formula; symmetry; functional; remark; mixing energy relative to AlCo2Ni and AlRh2Ni in the P4/mmm structure [meV per atom]
AlCoRhNi; Pmmm; optB88-vdW; doubtful: it includes the strain energy of another functional's geometry; 39.66